With r²SCAN+SOC, we obtain for a (0 0 1)-oriented B19 VPt surface (slab thickness = 19.0 Å) (remark: doubtful: it includes the strain energy of another functional's geometry) a surface energy of 2.14 J/m2. With GGA-PBEsol, we obtain for the (110) surface of HfIr5Al4 [P4/mmm] (6.3 Å film) a surface energy of 2.44 J/m2. With GGA-PBEsol, we obtain for a (112̄0)-oriented NiAgCu₃ surface [R3m, No. 160] (slab thickness = 3.9 Å) a surface energy of 1.74 J/m2. Calculations on the (11-20) surface of KLiMnCl6 [P312] (9.3 Å film) with r²SCAN+rVV10 (remark: doubtful: it includes the strain energy of another functional's geometry) yield a surface energy of 0.38 J/m2. Calculations on a (0 0 1)-oriented Y₄CoPd surface [C2/c, No. 15] (slab thickness = 10.2 Å) with GGA-PBEsol yield a surface energy of 1.15 J/m2. With DFT-LDA, we obtain for a (1 1 0)-oriented Cs₂TlMnCl₆ surface [Fm3̄m, No. 225] (slab thickness = 14.9 Å) (remark: doubtful: it includes the strain energy of another functional's geometry) a surface energy of 0.24 J/m2. With PET-OMat-S (machine-learned potential), we obtain for the (110) surface of Ni2CuAl [Pmmm] (10.3 Å film) a surface energy of 1.72 J/m2. Calculations on a (112̄0)-oriented Mn₂AuC surface [R3̄m, No. 166] (slab thickness = 8.6 Å) with HSE (remark: doubtful: it includes the strain energy of another functional's geometry) yield a surface energy of 1.64 J/m2. With HSE, we obtain for the (100) surface of Sr2MgSb2 [Cmc21] (7.1 Å film) a surface energy of 0.79 J/m2. Calculations on the (100) surface of Cu8Ge [I4/mmm] (3.8 Å film) with HSE (remark: doubtful: it includes the strain energy of another functional's geometry) yield a surface energy of 1.45 J/m2. Calculations on a (0 1 0)-oriented Cd₄HgSeTe₄ surface [Cm, No. 8] (slab thickness = 6.8 Å) with r²SCAN yield a surface energy of 0.26 J/m2. With GGA-PBEsol, we obtain for a (112̄0)-oriented BaPtTeO₆ surface [P312, No. 149] (slab thickness = 5.3 Å) (remark: doubtful: the cells may differ in a second way, such as a distortion that only some of them made, so their differences needn't come from the stated change) a surface energy of 1.15 J/m2. With HSE, we obtain for a (101̄0)-oriented Hf₂TlC MAX phase surface (slab thickness = 11.5 Å) (remark: doubtful: it includes the strain energy of another functional's geometry) a surface energy of 2.46 J/m2. Calculations on the (101) surface of AgTaO3 [P4/mbm] (4.8 Å film) with r²SCAN yield a surface energy of 0.72 J/m2. Calculations on a (0 1 0)-oriented La₄N₂O₃ surface [C2/m, No. 12] (slab thickness = 5.5 Å) with r²SCAN yield a surface energy of 1.23 J/m2. With r²SCAN, we obtain for a (0 1 0)-oriented IrCo₂Cu₂Al₅ surface [C2/m, No. 12] (slab thickness = 8.0 Å) a surface energy of 1.86 J/m2. Calculations on a (1 1 0)-oriented LaPtAuGa₂ surface [P4/nmm, No. 129] (slab thickness = 8.7 Å) with GGA-PBEsol yield a surface energy of 1.23 J/m2. Calculations on a (0 1 0)-oriented Ba₄SbBr₅ surface [C2/m, No. 12] (slab thickness = 9.8 Å) with HSE yield a surface energy of 0.34 J/m2. Calculations on the (0001) surface of trigonal Na3InCl6 [P-31c] (18.5 Å film) with HSE12s (remark: doubtful: it includes the strain energy of another functional's geometry) yield a surface energy of 0.11 J/m2. Calculations on a (101̄0)-oriented ScRhAs surface [P6̄2m, No. 189] (slab thickness = 17.0 Å) with r²SCAN yield a surface energy of 1.65 J/m2. With PET-OMat-S (machine-learned potential), we obtain for a (112̄0)-oriented ordered CdSe₀.₇₅Te₀.₂₅ surface [R3m, No. 160] (slab thickness = 8.7 Å) a surface energy of 0.22 J/m2. Calculations on a (1 1 0)-oriented TaNbWRu surface [F4̄3m, No. 216] (slab thickness = 6.7 Å) with r²SCAN+SOC (remark: doubtful: it includes the strain energy of another functional's geometry) yield a surface energy of 3.04 J/m2. With r²SCAN+SOC, we obtain for a (101̄0)-oriented In₂AlPAs₂ surface [P3̄m1, No. 164] (slab thickness = 10.0 Å) (remark: doubtful: it includes the strain energy of another functional's geometry) a surface energy of 0.58 J/m2. Calculations on the (100) surface of LuAgTe2 [P-421m] (3.4 Å film) with HSE yield a surface energy of 0.50 J/m2. Calculations on a (112̄0)-oriented InAlPSb surface [R3m, No. 160] (slab thickness = 10.5 Å) with GGA-PBEsol yield a surface energy of 0.33 J/m2. Calculations on a (1 0 0)-oriented LaRh₄Ge₂ surface [P4₂/mnm, No. 136] (slab thickness = 11.6 Å) with GGA-PBEsol yield a surface energy of 1.95 J/m2. With HSE, we obtain for a (1 1 0)-oriented LaCu₂F₆ surface [C2/m, No. 12] (slab thickness = 11.1 Å) (remark: doubtful: it includes the strain energy of another functional's geometry) a surface energy of 0.28 J/m2. With DFT-LDA, we obtain for a (1 0 1)-oriented Mg₄SnSb surface [P4/mmm, No. 123] (slab thickness = 11.8 Å) (remark: doubtful: it includes the strain energy of another functional's geometry) a surface energy of 0.53 J/m2. Calculations on a (101̄0)-oriented CaCuSn surface [P6̄2m, No. 189] (slab thickness = 6.4 Å) with r²SCAN yield a surface energy of 0.96 J/m2. With r²SCAN, we obtain for a (1 0 0)-oriented Sc₂ZrAl₅ surface [I4/mmm, No. 139] (slab thickness = 8.2 Å) a surface energy of 1.41 J/m2. Calculations on a (0001)-oriented Sr₃MnN₃ surface [P6₃/m, No. 176] (slab thickness = 13.0 Å) with r²SCAN (remark: doubtful) yield a surface energy of 0.67 J/m2. Calculations on a (1 1 0)-oriented Heusler MgNi₂Sb surface (slab thickness = 6.5 Å) with HSE (remark: doubtful: it includes the strain energy of another functional's geometry) yield a surface energy of 1.02 J/m2.